When the gas-phase protolysis ScCp2Cl + N2H4 → Sc(NH2NH)Cp2 + HCl is calculated with collision-limit rate theory on ωB97M-V//ωB97X-D3(BJ) (remark: this method missed its lab check on rates; no saddle was found, and the real rate may be far lower), the log10 of an upper bound on the rate constant in cm³ molecule⁻¹ s⁻¹ (100 °C, high-pressure limit) is -22.9, the log10 of an upper bound on the rate constant in cm³ molecule⁻¹ s⁻¹ (200 °C, high-pressure limit) is -20.3, the log10 of an upper bound on the rate constant in cm³ molecule⁻¹ s⁻¹ (300 °C, high-pressure limit) is -18.6 and the log10 of an upper bound on the rate constant in cm³ molecule⁻¹ s⁻¹ (400 °C, high-pressure limit) is -17.3. When the protolytic ligand substitution of RhCl(PF3)2(g) with HN(CH3)2(g) that produces Rh(N(CH3)2)(PF3)2(g) and releases HCl(g) is calculated with collision-limit rate theory on PW6B95-D3(BJ)//ωB97X-D3(BJ) (remark: the same calculation in ωB97M-V missed its lab check on rates; no saddle was found, and the real rate may be far lower; the pair may be trapped as a complex), the log10 of an upper bound on the rate constant in cm³ molecule⁻¹ s⁻¹ (100 °C, high-pressure limit) is -20.3, the log10 of an upper bound on the rate constant in cm³ molecule⁻¹ s⁻¹ (200 °C, high-pressure limit) is -18.3, the log10 of an upper bound on the rate constant in cm³ molecule⁻¹ s⁻¹ (300 °C, high-pressure limit) is -16.9 and the log10 of an upper bound on the rate constant in cm³ molecule⁻¹ s⁻¹ (400 °C, high-pressure limit) is -16.0. When gas-phase ligand exchange between HfH2F2 and AlH3 to form HfH3F and AlH2F is calculated with collision-limit rate theory on r2SCAN-D4//ωB97X-D3(BJ) (remark: not checked against measurements; no saddle was found, and the real rate may be far lower; the pair may be trapped as a complex), the log10 of an upper bound on the rate constant in cm³ molecule⁻¹ s⁻¹ (100 °C, high-pressure limit) is -17.3, the log10 of an upper bound on the rate constant in cm³ molecule⁻¹ s⁻¹ (200 °C, high-pressure limit) is -15.5, the log10 of an upper bound on the rate constant in cm³ molecule⁻¹ s⁻¹ (300 °C, high-pressure limit) is -14.3 and the log10 of an upper bound on the rate constant in cm³ molecule⁻¹ s⁻¹ (400 °C, high-pressure limit) is -13.5. We ran collision theory for hard spheres 5 Å across on the gas-phase ligand exchange Al(CH3)2Cl + Al(N(CH3)2)3 → Al(N(CH3)2)(CH3)Cl + Al(N(CH3)2)2(CH3) (remark: not checked against measurements; no saddle was found, and the real rate may be far lower; the pair may be trapped as a complex) and found that its log10 of an upper bound on the rate constant in cm³ molecule⁻¹ s⁻¹ (100 °C, high-pressure limit) is -9.5, its log10 of an upper bound on the rate constant in cm³ molecule⁻¹ s⁻¹ (200 °C, high-pressure limit) is -9.5, its log10 of an upper bound on the rate constant in cm³ molecule⁻¹ s⁻¹ (300 °C, high-pressure limit) is -9.5 and its log10 of an upper bound on the rate constant in cm³ molecule⁻¹ s⁻¹ (400 °C, high-pressure limit) is -9.4. We ran collision-limit rate theory on PBE0-D3(BJ)//ωB97X-D3(BJ) on the gas-phase ligand exchange YCl3 + Zn(C2H5)2 → Y(C2H5)Cl2 + Zn(C2H5)Cl (remark: not checked against measurements; no saddle was found, and the real rate may be far lower) and found that its log10 of an upper bound on the rate constant in cm³ molecule⁻¹ s⁻¹ (100 °C, high-pressure limit) is -17.5, its log10 of an upper bound on the rate constant in cm³ molecule⁻¹ s⁻¹ (200 °C, high-pressure limit) is -15.7, its log10 of an upper bound on the rate constant in cm³ molecule⁻¹ s⁻¹ (300 °C, high-pressure limit) is -14.5 and its log10 of an upper bound on the rate constant in cm³ molecule⁻¹ s⁻¹ (400 °C, high-pressure limit) is -13.6. When the protolysis of Ir(Me-amd)(CO)2 by HI in the gas phase, giving IrI(CO)2 and HMe-amd (HMe-amd: N,N'-dimethylacetamidine, Me-amd: N,N'-dimethylacetamidinate) is calculated with collision-limit rate theory on PBE0-D3(BJ)//ωB97X-D3(BJ) (remark: the same calculation in ωB97M-V missed its lab check on rates; no saddle was found, and the real rate may be far lower; the pair may be trapped as a complex; a second search found a slower path, over a saddle), the log10 of an upper bound on the rate constant in cm³ molecule⁻¹ s⁻¹ (100 °C, high-pressure limit) is -13.0, the log10 of an upper bound on the rate constant in cm³ molecule⁻¹ s⁻¹ (200 °C, high-pressure limit) is -11.6, the log10 of an upper bound on the rate constant in cm³ molecule⁻¹ s⁻¹ (300 °C, high-pressure limit) is -10.7 and the log10 of an upper bound on the rate constant in cm³ molecule⁻¹ s⁻¹ (400 °C, high-pressure limit) is -10.1. We ran collision-limit rate theory on ωB97M-V//ωB97X-D3(BJ) on gas-phase NiCl2 + CH3CH(CH3)OH ⟶ Ni(CH3CH(CH3)O)Cl + HCl (remark: this method missed its lab check on rates; no saddle was found, and the real rate may be far lower) and found that its log10 of an upper bound on the rate constant in cm³ molecule⁻¹ s⁻¹ (100 °C, high-pressure limit) is -16.8, its log10 of an upper bound on the rate constant in cm³ molecule⁻¹ s⁻¹ (200 °C, high-pressure limit) is -15.2, its log10 of an upper bound on the rate constant in cm³ molecule⁻¹ s⁻¹ (300 °C, high-pressure limit) is -14.2 and its log10 of an upper bound on the rate constant in cm³ molecule⁻¹ s⁻¹ (400 °C, high-pressure limit) is -13.4. When gas-phase ligand exchange between HfHI3 and AlH3 to form HfH2I2 and AlH2I is calculated with collision-limit rate theory on r2SCAN-D4//ωB97X-D3(BJ) (remark: not checked against measurements; no saddle was found, and the real rate may be far lower; the pair may be trapped as a complex), the log10 of an upper bound on the rate constant in cm³ molecule⁻¹ s⁻¹ (100 °C, high-pressure limit) is -14.9, the log10 of an upper bound on the rate constant in cm³ molecule⁻¹ s⁻¹ (200 °C, high-pressure limit) is -13.4, the log10 of an upper bound on the rate constant in cm³ molecule⁻¹ s⁻¹ (300 °C, high-pressure limit) is -12.3 and the log10 of an upper bound on the rate constant in cm³ molecule⁻¹ s⁻¹ (400 °C, high-pressure limit) is -11.6. When the gas-phase ligand exchange ZrF4 + TiCl4 → ZrClF3 + TiCl3F is calculated with collision-limit rate theory on PW6B95-D3(BJ)//ωB97X-D3(BJ) (remark: not checked against measurements; no saddle was found, and the real rate may be far lower), the log10 of an upper bound on the rate constant in cm³ molecule⁻¹ s⁻¹ (100 °C, high-pressure limit) is -9.7, the log10 of an upper bound on the rate constant in cm³ molecule⁻¹ s⁻¹ (200 °C, high-pressure limit) is -9.6, the log10 of an upper bound on the rate constant in cm³ molecule⁻¹ s⁻¹ (300 °C, high-pressure limit) is -9.6 and the log10 of an upper bound on the rate constant in cm³ molecule⁻¹ s⁻¹ (400 °C, high-pressure limit) is -9.5. We ran collision-limit rate theory on ωB97M-V//ωB97X-D3(BJ) on gas-phase ZnCl2 + (CH3)2NNH2 ⟶ Zn(CH3N(CH3)NH)Cl + HCl (remark: this method missed its lab check on rates; no saddle was found, and the real rate may be far lower) and found that its log10 of an upper bound on the rate constant in cm³ molecule⁻¹ s⁻¹ (100 °C, high-pressure limit) is -24.3, its log10 of an upper bound on the rate constant in cm³ molecule⁻¹ s⁻¹ (200 °C, high-pressure limit) is -21.1, its log10 of an upper bound on the rate constant in cm³ molecule⁻¹ s⁻¹ (300 °C, high-pressure limit) is -19.1 and its log10 of an upper bound on the rate constant in cm³ molecule⁻¹ s⁻¹ (400 °C, high-pressure limit) is -17.6. We ran collision-limit rate theory on r2SCAN-D4//ωB97X-D3(BJ) on the gas-phase reaction Mo(NH2)3Cl + NH3 → Mo(NH2)4 + HCl (remark: the same calculation in ωB97M-V missed its lab check on rates; no saddle was found, and the real rate may be far lower; needs a change of spin, so may be far slower) and found that its log10 of an upper bound on the rate constant in cm³ molecule⁻¹ s⁻¹ (100 °C, singlet path, high-pressure limit) is -25.9, its log10 of an upper bound on the rate constant in cm³ molecule⁻¹ s⁻¹ (200 °C, singlet path, high-pressure limit) is -22.7, its log10 of an upper bound on the rate constant in cm³ molecule⁻¹ s⁻¹ (300 °C, singlet path, high-pressure limit) is -20.7 and its log10 of an upper bound on the rate constant in cm³ molecule⁻¹ s⁻¹ (400 °C, singlet path, high-pressure limit) is -19.2. When gas-phase ligand exchange between TaH2(CH3O)3 and BH3 to form TaH3(CH3O)2 and BH2OCH3 is calculated with collision-limit rate theory on ωB97M-V//ωB97X-D3(BJ) (remark: not checked against measurements; no saddle was found, and the real rate may be far lower; the pair may be trapped as a complex), the log10 of an upper bound on the rate constant in cm³ molecule⁻¹ s⁻¹ (100 °C, high-pressure limit) is -9.2, the log10 of an upper bound on the rate constant in cm³ molecule⁻¹ s⁻¹ (200 °C, high-pressure limit) is -9.2, the log10 of an upper bound on the rate constant in cm³ molecule⁻¹ s⁻¹ (300 °C, high-pressure limit) is -9.1 and the log10 of an upper bound on the rate constant in cm³ molecule⁻¹ s⁻¹ (400 °C, high-pressure limit) is -9.1. When the gas-phase ligand exchange Ni(CH2CHCH2)Cp + Ga(CH3)3 → Ni(CH3)Cp + Ga(CH2CHCH2)(CH3)2 is calculated with collision-limit rate theory on PBE0-D3(BJ)//ωB97X-D3(BJ) (remark: not checked against measurements; no saddle was found, and the real rate may be far lower; part of the path wasn't followed, so the barrier may be higher; one step's saddle wasn't found in DFT; needs a change of spin, so may be far slower), the log10 of an upper bound on the rate constant in cm³ molecule⁻¹ s⁻¹ (100 °C, singlet path, high-pressure limit) is -21.5, the log10 of an upper bound on the rate constant in cm³ molecule⁻¹ s⁻¹ (200 °C, singlet path, high-pressure limit) is -18.4, the log10 of an upper bound on the rate constant in cm³ molecule⁻¹ s⁻¹ (300 °C, singlet path, high-pressure limit) is -16.4 and the log10 of an upper bound on the rate constant in cm³ molecule⁻¹ s⁻¹ (400 °C, singlet path, high-pressure limit) is -15.0. We ran collision-limit rate theory on PW6B95-D3(BJ)//ωB97X-D3(BJ) on gas-phase ligand exchange between HfH3I and BH3 to form HfH4 and BH2I (remark: not checked against measurements; no saddle was found, and the real rate may be far lower; the pair may be trapped as a complex) and found that its log10 of an upper bound on the rate constant in cm³ molecule⁻¹ s⁻¹ (100 °C, high-pressure limit) is -27.8, its log10 of an upper bound on the rate constant in cm³ molecule⁻¹ s⁻¹ (200 °C, high-pressure limit) is -23.9, its log10 of an upper bound on the rate constant in cm³ molecule⁻¹ s⁻¹ (300 °C, high-pressure limit) is -21.4 and its log10 of an upper bound on the rate constant in cm³ molecule⁻¹ s⁻¹ (400 °C, high-pressure limit) is -19.6. When the gas-phase protolysis NiCl2 + CH3CH2OH → Ni(CH3CH2O)Cl + HCl is calculated with collision-limit rate theory on r2SCAN-D4//ωB97X-D3(BJ) (remark: the same calculation in ωB97M-V missed its lab check on rates; no saddle was found, and the real rate may be far lower), the log10 of an upper bound on the rate constant in cm³ molecule⁻¹ s⁻¹ (100 °C, high-pressure limit) is -15.2, the log10 of an upper bound on the rate constant in cm³ molecule⁻¹ s⁻¹ (200 °C, high-pressure limit) is -13.9, the log10 of an upper bound on the rate constant in cm³ molecule⁻¹ s⁻¹ (300 °C, high-pressure limit) is -13.1 and the log10 of an upper bound on the rate constant in cm³ molecule⁻¹ s⁻¹ (400 °C, high-pressure limit) is -12.5. We ran collision-limit rate theory on r2SCAN-D4//ωB97X-D3(BJ) on the gas-phase protolysis AlH2F + H2 → AlH3 + HF (remark: the same calculation in ωB97M-V missed its lab check on rates; no saddle was found, and the real rate may be far lower) and found that its log10 of an upper bound on the rate constant in cm³ molecule⁻¹ s⁻¹ (100 °C, high-pressure limit) is -34.6, its log10 of an upper bound on the rate constant in cm³ molecule⁻¹ s⁻¹ (200 °C, high-pressure limit) is -29.1, its log10 of an upper bound on the rate constant in cm³ molecule⁻¹ s⁻¹ (300 °C, high-pressure limit) is -25.5 and its log10 of an upper bound on the rate constant in cm³ molecule⁻¹ s⁻¹ (400 °C, high-pressure limit) is -23.0. When the gas-phase ligand exchange HfH2Cl2 + AlH3 → HfH3Cl + AlH2Cl is calculated with collision-limit rate theory on ωB97M-V//ωB97X-D3(BJ) (remark: not checked against measurements; no saddle was found, and the real rate may be far lower; the pair may be trapped as a complex), the log10 of an upper bound on the rate constant in cm³ molecule⁻¹ s⁻¹ (100 °C, high-pressure limit) is -16.5, the log10 of an upper bound on the rate constant in cm³ molecule⁻¹ s⁻¹ (200 °C, high-pressure limit) is -14.8, the log10 of an upper bound on the rate constant in cm³ molecule⁻¹ s⁻¹ (300 °C, high-pressure limit) is -13.7 and the log10 of an upper bound on the rate constant in cm³ molecule⁻¹ s⁻¹ (400 °C, high-pressure limit) is -13.0. When the gas-phase protolysis HfH2I2 + H2 → HfH3I + HI is calculated with collision-limit rate theory on PBE0-D3(BJ)//ωB97X-D3(BJ) (remark: the same calculation in ωB97M-V missed its lab check on rates; no saddle was found, and the real rate may be far lower), the log10 of an upper bound on the rate constant in cm³ molecule⁻¹ s⁻¹ (100 °C, high-pressure limit) is -35.1, the log10 of an upper bound on the rate constant in cm³ molecule⁻¹ s⁻¹ (200 °C, high-pressure limit) is -29.4, the log10 of an upper bound on the rate constant in cm³ molecule⁻¹ s⁻¹ (300 °C, high-pressure limit) is -25.6 and the log10 of an upper bound on the rate constant in cm³ molecule⁻¹ s⁻¹ (400 °C, high-pressure limit) is -23.0. When the gas-phase reaction YCl3 + CH3OH → Y(CH3O)Cl2 + HCl is calculated with collision-limit rate theory on CCSD(T)//ωB97X-D3(BJ) (remark: the same calculation in ωB97M-V missed its lab check on rates; no saddle was found, and the real rate may be far lower; the pair may be trapped as a complex), the log10 of an upper bound on the rate constant in cm³ molecule⁻¹ s⁻¹ (100 °C, high-pressure limit) is -13.0, the log10 of an upper bound on the rate constant in cm³ molecule⁻¹ s⁻¹ (200 °C, high-pressure limit) is -12.3, the log10 of an upper bound on the rate constant in cm³ molecule⁻¹ s⁻¹ (300 °C, high-pressure limit) is -11.8 and the log10 of an upper bound on the rate constant in cm³ molecule⁻¹ s⁻¹ (400 °C, high-pressure limit) is -11.4. When the gas-phase protolysis Nb((CH3)3CN)(N(CH3)2)3 + HI → Nb((CH3)3CN)(N(CH3)2)2I + HN(CH3)2 is calculated with collision theory for hard spheres 5 Å across (remark: not checked against measurements; no saddle was found, and the real rate may be far lower), the log10 of an upper bound on the rate constant in cm³ molecule⁻¹ s⁻¹ (100 °C, high-pressure limit) is -9.6, the log10 of an upper bound on the rate constant in cm³ molecule⁻¹ s⁻¹ (200 °C, high-pressure limit) is -9.6, the log10 of an upper bound on the rate constant in cm³ molecule⁻¹ s⁻¹ (300 °C, high-pressure limit) is -9.5 and the log10 of an upper bound on the rate constant in cm³ molecule⁻¹ s⁻¹ (400 °C, high-pressure limit) is -9.5. When gas-phase ligand exchange between TaH2(CH3)Cl2 and AlH3 to form TaH3Cl2 and AlH2(CH3) is calculated with collision-limit rate theory on CCSD(T)//ωB97X-D3(BJ) (remark: not checked against measurements; no saddle was found, and the real rate may be far lower; the pair may be trapped as a complex), the log10 of an upper bound on the rate constant in cm³ molecule⁻¹ s⁻¹ (100 °C, high-pressure limit) is -9.4, the log10 of an upper bound on the rate constant in cm³ molecule⁻¹ s⁻¹ (200 °C, high-pressure limit) is -9.3, the log10 of an upper bound on the rate constant in cm³ molecule⁻¹ s⁻¹ (300 °C, high-pressure limit) is -9.3 and the log10 of an upper bound on the rate constant in cm³ molecule⁻¹ s⁻¹ (400 °C, high-pressure limit) is -9.2. We ran collision-limit rate theory on ωB97M-V//ωB97X-D3(BJ) on the gas-phase protolysis Ti(NH2)3Br + NH3 → Ti(NH2)4 + HBr (remark: this method missed its lab check on rates; no saddle was found, and the real rate may be far lower) and found that its log10 of an upper bound on the rate constant in cm³ molecule⁻¹ s⁻¹ (100 °C, high-pressure limit) is -23.2, its log10 of an upper bound on the rate constant in cm³ molecule⁻¹ s⁻¹ (200 °C, high-pressure limit) is -20.2, its log10 of an upper bound on the rate constant in cm³ molecule⁻¹ s⁻¹ (300 °C, high-pressure limit) is -18.1 and its log10 of an upper bound on the rate constant in cm³ molecule⁻¹ s⁻¹ (400 °C, high-pressure limit) is -16.7. We ran collision-limit rate theory on PBE0-D3(BJ)//ωB97X-D3(BJ) on the gas-phase protolysis Co(acac)2 + H2O2 → Co(acac)(OOH) + Hacac (Hacac: acetylacetone (enol), acac: acetylacetonate) (remark: the same calculation in ωB97M-V missed its lab check on rates; no saddle was found, and the real rate may be far lower) and found that its log10 of an upper bound on the rate constant in cm³ molecule⁻¹ s⁻¹ (100 °C, high-pressure limit) is -21.5, its log10 of an upper bound on the rate constant in cm³ molecule⁻¹ s⁻¹ (200 °C, high-pressure limit) is -18.4, its log10 of an upper bound on the rate constant in cm³ molecule⁻¹ s⁻¹ (300 °C, high-pressure limit) is -16.5 and its log10 of an upper bound on the rate constant in cm³ molecule⁻¹ s⁻¹ (400 °C, high-pressure limit) is -15.1. When the protolytic ligand substitution of AlF3(g) with (CH3)3CNH2(g) that produces Al((CH3)3CNH)F2(g) and releases HF(g) is calculated with collision-limit rate theory on ωB97M-V//ωB97X-D3(BJ) (remark: this method missed its lab check on rates; no saddle was found, and the real rate may be far lower; the pair may be trapped as a complex), the log10 of an upper bound on the rate constant in cm³ molecule⁻¹ s⁻¹ (100 °C, high-pressure limit) is -20.9, the log10 of an upper bound on the rate constant in cm³ molecule⁻¹ s⁻¹ (200 °C, high-pressure limit) is -18.7, the log10 of an upper bound on the rate constant in cm³ molecule⁻¹ s⁻¹ (300 °C, high-pressure limit) is -17.2 and the log10 of an upper bound on the rate constant in cm³ molecule⁻¹ s⁻¹ (400 °C, high-pressure limit) is -16.2.